Simulation summary

| formula | space group | functional | imaginary part of the interband dielectric function at 0.5 eV | imaginary part of the interband dielectric function at 0.75 eV | imaginary part of the interband dielectric function at 1 eV | imaginary part of the interband dielectric function at 1.25 eV | imaginary part of the interband dielectric function at 1.5 eV | imaginary part of the interband dielectric function at 2 eV |
|---|---|---|---|---|---|---|---|---|
| Pt7InSb2 | I4/mmm | r2SCAN | 39 | 60 | 48 | 32 | 33 | 22 |